Simulation summary

PbI₂ [Cmmm]
functional: PBE
formation energy: -0.6 eV per atom
measured: PbI2 (CdI2 type, P-3m1): formation enthalpy = -41.85 kcal/mol, or -0.6049 eV/atom (298 K)

AsN₃S₂₀Cl₄ [Pm]
functional: r2SCAN+D4
formation energy: 0.0 eV per atom

Rb₂Pt₃O₈ [Pmma]
functional: r2SCAN+rVV10
formation energy: -0.9 eV per atom

Ti₁₅Ga₂Sn₃ [R3m]
functional: PBE
formation energy: -0.3 eV per atom

TlLu(SeO₄)₂ [P3̄m1]
functional: r2SCAN
formation energy: -1.5 eV per atom

RbOH·3H₂O [Amm2]
functional: r2SCAN+rVV10
formation energy: -1.2 eV per atom

GdTiNbN₄ [I2₁2₁2₁]
functional: r2SCAN
formation energy: -1.4 eV per atom

Ba2Ni2GeP [Pnma]
functional: r2SCAN+rVV10
formation energy: -0.8 eV per atom

AgAl3Te5 [P21]
functional: r2SCAN
formation energy: -0.5 eV per atom

Rb2CoPdCl6 [P-3m1]
functional: r2SCAN+U+rVV10
formation energy: -1.4 eV per atom

Li2BaSn [Pmmn]
functional: r2SCAN
formation energy: -0.6 eV per atom

Sr₃FeRu₂O₉ [P4/mmm]
functional: r2SCAN
formation energy: -2.1 eV per atom

elpasolite Cs₂KTbF₆
functional: PBE
formation energy: -3.3 eV per atom

Mn₃CrTe₄ [I4̄2m]
functional: r2SCAN+rVV10
formation energy: -0.4 eV per atom

FeSbO₄ [Cmmm]
functional: r2SCAN+rVV10
formation energy: -1.7 eV per atom

CaPdF₆ [R3̄]
functional: r2SCAN
formation energy: -2.5 eV per atom